uncovered Si(100)-p(2×2) with buckled surface dimers, reaction Ti(NMe2)4 → Ti(NMe2)3* + NMe2* (dissociative adsorption), 1.18 nm² cell by r2SCAN+rVV10 => zero-point correction to the adsorption energy before reaction 0.08 eV, zero-point correction to the reaction energy (from the separated reactants to the product) 0.05 eV
methylated amorphous SiO2 (a model of SiOCH), with 2.8 Si-CH3 and 1.4 OH per nm², reaction OH* + Hacac → acac* + H2O (Hacac = acetylacetone (enol)), 1.45 nm² cell by r2SCAN+rVV10 (remark: one patch of a glass that a learned potential made; the slab may have a lower form) => H-O distance at the transition state (a bond that the reaction forms) 1.00 Å, Si-O distance at the transition state (a bond that the reaction forms) 1.67 Å, O-H distance at the transition state (a bond that the reaction breaks) 1.61 Å, Si-O distance at the transition state (a bond that the reaction breaks) 2.32 Å, lower bound on the transition state's imaginary frequency 111 cm-1, zero-point correction to the transition-state energy (relative to the separated reactants) 0.06 eV
InGaZnO4 in a low-density amorphous state at 5.24 g/cm³, In atom (bonded to 6 O; 2.80 Å from the defect) at interstitial H (charge +1; as a hydroxyl; nearest metals Zn at 2.4 Å, Zn at 2.4 Å, In at 2.7 Å, In at 2.7 Å and In at 2.7 Å) by HSE06 on r2SCAN geometries (remark: such values missed their lab check, which had only other elements; a learned potential made the glass) => quadrupole coupling C_Q of ¹¹⁵In -228 MHz
trimolybdenum silicide in Pm-3n, H at an interstitial site, another low site, H next to 3 Mo and 1 Si, 1.75 Å from the nearest ideal Si site by r²SCAN => shortest H-Mo distance 1.82 Å, shortest H-Si distance 1.87 Å
clean Pt(111), reaction HfCl4 → HfCl3* + Cl* at a full inhibitor layer of butanethiol (bound by BuSH → C4H9S* + ½ H2; 5.4 per nm²), less one molecule per cell,, 1.67 nm² cell by optB88-vdW//r2SCAN+rVV10 (remark: not checked against measurements; the inhibitors move aside, over an unknown barrier) => reaction energy (from the separated reactants to the adsorbed products) -0.87 eV
clean Mo(110), F atom (bonded to 3 Mo of the surface; one of 3 alike) of reacted NF3 (split into N (on Mo) and 3 × F (on Mo)), coverage 0.89 per nm² by r2SCAN ΔSCF on r2SCAN+rVV10 geometries (remark: not checked against measurements; other products may be lower) => core-level F 1s binding-energy shift (relative to F bonded to N in gaseous NF3, after adding the adsorbate-free surface's work function) -5.43 eV, initial-state part of the F 1s shift (relative to F bonded to N in gaseous NF3, after adding the adsorbate-free surface's work function) -1.55 eV, final-state (screening) part of the F 1s shift (relative to F bonded to N in gaseous NF3, after adding the adsorbate-free surface's work function) -3.88 eV
Ti on S's site in free-standing monolayer 2H-MoS2 by r2SCAN+rVV10 + spin-orbit coupling (remark: such values missed their lab check) => transition level above valence band (+1/0) 0.22 eV, transition level below conduction band (+1/0) 1.51 eV, transition level relative to the vacuum level (+1/0) -5.90 eV, transition level above valence band (0/-1) 1.93 eV, transition level below conduction band (0/-1) -0.20 eV, transition level relative to the vacuum level (0/-1) -4.19 eV
wurtzite gallium(III) nitride, vacancy-F pair (V(Ga)–F(i)), in its lowest form at each charge by HSE (remark: not checked against measurements) => change in formation energy at a hydrostatic volume change of -1.5% (charge -2, Fermi level at the valence band top) 158 meV, change in formation energy at a hydrostatic volume change of +1.5% (charge -2, Fermi level at the valence band top) -164 meV, change in formation energy at -2% biaxial strain in the (001) plane (charge -2, Fermi level at the valence band top) 217 meV, change in formation energy at +2% biaxial strain in the (001) plane (charge -2, Fermi level at the valence band top) -614 meV, change in formation energy at -1% strain under uniaxial stress along [100] in the most favourable orientation (charge -2, Fermi level at the valence band top) -57 meV, change in formation energy at +1% strain under uniaxial stress along [100] in the most favourable orientation (charge -2, Fermi level at the valence band top) -135 meV